formula & space group & functional & result \\
\hline
Ba2 Bi1 Mn1 O6 & Fm-3m & r2SCAN+U & imaginary part of the interband dielectric function at 3 eV 1.5; imaginary part of the interband dielectric function at 5 eV 2.0 \\
Au2 Pd1 Zn2 & R-3m & DFT (r2SCAN) & electronic density of states at the Fermi level N(EF) 0.21 per eV per atom \\